Simulation summary

monoclinic Sc₅CCl₈ (100) surface in C2/m / r²SCAN / surface energy: 0.13 J/m2
monoclinic silver tellurite in P2₁/c / r²SCAN / bulk modulus: 38 GPa
rhombohedral Sc₃BiTe₂ in R3̄m / r2SCAN+rVV10, with independent particles / film's extinction coefficient k at 193 nm: 2.07 / film's refractive index n at 193 nm: 1.78
orthorhombic VGdB₄ in Pbam / r²SCAN (remark: the magnetic order is undecided) / largest atomic moment: 6.96 μB / magnetisation: 1.32 T / size of the spin polarisation at Fermi level: 27 % / lead of parallel spins over the best other order: 1 meV per magnetic atom
GdB in Cmcm / PBEsol / largest spin polarisation along any direction of a current that phonons alone scatter: 0.00 % / size of the mean spin polarisation of a current that phonons alone scatter: 0.00 % / phonon-limited resistivity at 300 K along the best direction: 18.22 μΩ cm
hexagonal SrNaAs in P6̄2m / ensemble Monte Carlo (on r2SCAN's valleys corrected by HSE06) / mean velocity of electrons over their first 50 nm at 100 kV/cm: 2.51 10⁷ cm/s / drift velocity of electrons at 100 kV/cm: 0.77 10⁷ cm/s
Ru3Ge7 in Im-3m / PBEsol / calculated band gap: 0.00 eV
hexagonal Ta₃GeC₂ in P6₃/mmc / G₀W₀@r2SCAN / lifetime of electrons at 2 eV by G0W0: 9.2 fs / inelastic mean free path of electrons at 2 eV by G0W0: 4.0 nm / inelastic mean free path of electrons at 5 eV by G0W0: 0.8 nm / lifetime of holes at 2 eV by G0W0: 8.7 fs / inelastic mean free path of holes at 2 eV by G0W0: 4.94 nm